Formula, Space group, System, Theory, Remark, Ionisation energy [eV]
tetragonal MgZnO2(100) surface, #129, 6.0 Å film, r2SCAN+rVV10, -, 4.9
Sn3PtS8, R-3m, "sheet, 2 layers", LAK, -, 6.9
rhombohedral HfTeH2(11-20) surface, #160, 5.3 Å film, LDA, -, 5.1
monoclinic Ga5NPAs3(010) surface, #8, 7.6 Å film, SG4, -, 5.0
Rb2NiH4, -, "(100) thin film, about 9 Å thick (on the ordered crystal's own axes), with Cl for the outermost H", HSE06, -, 6.1
ZrNbNO3, P21, "(100) surface, 10.0 Å film", HSE06, -, 7.8
orthorhombic Ga5PSb4(100) surface, #44, 8.5 Å film, HSE12, -, 5.2
tetragonal GaAl4Sb5(100) surface, #119, 6.5 Å film, HSE03, -, 5.1
TlFeBr4, Pnna, "(001) surface, 5.1 Å film", HSE06, not the ground state, 7.7
HCdOF, -, "(010) thin film, about 11 Å thick (on the ordered crystal's own axes), with Br for the outermost F", HSE06, -, 7.1
orthorhombic Al2BP3(100) surface, #44, 5.4 Å film, r2SCAN+D3(BJ), -, 5.6
CsVS3, -, "(100) film, about 10 Å thick (on the ordered crystal's own axes), with Se for the outermost S", LDA, -, 4.6